DFT results

PBEsol gives KLiO2 (potassium lithium oxide) (space group P63/mmc, hexagonal) (remark: doubtful) a hole effective mass (harmonic mean over directions) of 2.286 m0.

r2SCAN predicts that Mg4CBr4 (space group I4/mmm, tetragonal) (at 1.5 GPa) (remark: doubtful) has a hole effective mass (harmonic mean over directions) of 0.533 m0.

r2SCAN predicts that GaAlP2 (gallium aluminum phosphide) (space group P3m1, trigonal) has a hole effective mass (harmonic mean over directions) of 0.344 m0.

PBE+D3 gives Al2AsSb (space group P-4m2) a hole effective mass (harmonic mean over directions) of 0.187 m0, a VRH shear modulus G of 35.13 GPa, a VRH-averaged elastic modulus E of 88.04 GPa, an elastic stiffness constant C11 of 112.5 GPa and an elastic stiffness constant C12 of 22.23 GPa.

PBE gives a two-dimensional structure of MoSeTe a hole effective mass (harmonic mean over directions) of 0.707 m0.

PBEsol predicts that InGa5N6 (space group P31m) (-2% biaxial strain in the (10-10) plane) has a hole effective mass (harmonic mean over directions) of 0.398 m0, a strain-induced change in total energy of 10.68 meV per atom and an average in-plane stress (tensile positive) of -7.028 GPa.

PBEsol gives YNbO4 (space group P21) (-1% biaxial strain in the (001) plane) a hole effective mass (harmonic mean over directions) of 1.692 m0, a strain-induced change in total energy of 2.603 meV per atom and an average in-plane stress (tensile positive) of -3.363 GPa.

PBE gives AgYSe2 (silver yttrium selenide) (space group P3m1, trigonal) a hole effective mass (harmonic mean over directions) of 0.503 m0, a VRH shear modulus G of 10.80 GPa, a VRH-averaged elastic modulus E of 29.84 GPa, an elastic stiffness constant C11 of 54.17 GPa and an elastic stiffness constant C12 of 40.92 GPa.

LDA predicts that PbAl2TiO6 (lead aluminum titanium oxide) (space group R32, rhombohedral) (at 6 GPa) has a hole effective mass (harmonic mean over directions) of 1.388 m0.

rev-vdW-DF2 predicts that CdZnSe2 (space group P-3m1) (on the lattice of CdZnTe2) has a hole effective mass (harmonic mean over directions) of 1.387 m0.

PBEsol predicts that Ge2TiSnO6 (space group P4mm, tetragonal) has a hole effective mass (harmonic mean over directions) of 0.743 m0.

PBE predicts that Mg2STe (space group Cm) (remark: doubtful) has a hole effective mass (harmonic mean over directions) of 0.693 m0.